{"compound": "LuCoH3", "space_group": "Cmcm", "method": "HSE", "computed band gap [eV]": 0.53}
{"compound": "AgCuBa3", "space_group": "C2/m", "method": "r²SCAN+rVV10", "magnetisation [T]": 0.015, "spin polarisation at Fermi level [%]": 6}
{"compound": "CuIr4B3", "space_group": "Pmmm", "method": "r²SCAN", "shear modulus [GPa]": 107, "Young's modulus [GPa]": 286, "Poisson ratio": 0.33, "density [g/cm³]": 15.9, "hydrostatic bulk modulus [GPa]": 278, "universal anisotropy index": 0.71}
{"compound": "C12H6N4O2S2", "space_group": "P2_1/c", "method": "r²SCAN+rVV10 shifted to the HSE06 gap", "refractive index at 589 nm (at 33° from a)": 1.60, "refractive index at 589 nm (at 39° from c)": 2.18, "refractive index at 589 nm (along b)": 2.66}
{"compound": "Al2Ir2FeCrTi2", "space_group": "P-4m2", "method": "r²SCAN", "quadrupole coupling size (Cr) [MHz]": 3.69, "highest NQR line (Cr) [MHz]": 1.86, "field gradient Vzz (Fe) [×10²¹ V/m²]": 1.35, "field gradient's asymmetry (Fe)": 0.47, "field gradient Vzz (Al) [×10²¹ V/m²]": 0.04}
{"compound": "ScSrSb", "space_group": "I4/mmm", "method": "r²SCAN+rVV10", "site moments (Sc) [μB]": 0.50}
{"compound": "In4PdBa", "space_group": "Cmcm", "method": "r²SCAN", "electrons per atom (filled shells, In 5p)": 2.1, "band centre from the Fermi level (filled shells, In 5p) [eV]": -2.60}
{"compound": "TaHSeS", "space_group": "R3m", "method": "r²SCAN+rVV10", "computed band gap [eV]": 2.01}
{"compound": "Hf3Ba2Se8", "space_group": "C2/m", "method": "r²SCAN+rVV10", "hole mass (along b) [m_e]": 0.62, "hole mass (at 8° from the normal to the ab plane) [m_e]": 1.0, "hole mass (at 8° from a) [m_e]": 6.6}
{"compound": "BaAs2O6", "space_group": "C2/c", "method": "r²SCAN", "bulk modulus [GPa]": 69}
{"compound": "La3Ga2Al3", "space_group": "Cmcm", "method": "r²SCAN", "absorption of a small sphere in water (400 to 700 nm) [μm²/μm³]": 16, "absorption of a small sphere in water (700 to 1350 nm) [μm²/μm³]": 5.6}
{"compound": "Ce3NaRb4Se8", "space_group": "R-3m", "method": "r²SCAN+rVV10", "site moments (Ce) [μB]": 0.42}
{"compound": "BaZn2P2O8", "space_group": "P2_1/c", "method": "r²SCAN+SOC", "valence spin splitting [meV]": 0.00, "valence spin splitting coefficient α [eV Å]": 0.00, "conduction spin splitting [meV]": 0.00, "conduction spin splitting coefficient α [eV Å]": 0.00}
{"compound": "Y4SiS3", "space_group": "Pm-3m", "method": "r²SCAN", "reflectance (450 nm) [%]": 27, "reflectance (550 nm) [%]": 28, "reflectance (633 nm) [%]": 32, "reflectance (650 nm) [%]": 33}
{"compound": "Ni6La12O25", "space_group": "C222", "method": "r²SCAN+U", "magnetic moment [μB/atom]": 0.08}
{"compound": "Ga2Ir2MgY", "space_group": "P-3m1", "method": "r²SCAN", "colour CIELAB (L*)": 79, "colour CIELAB (a*)": 1, "colour CIELAB (b*)": 5, "colour CIELAB (C*)": 5}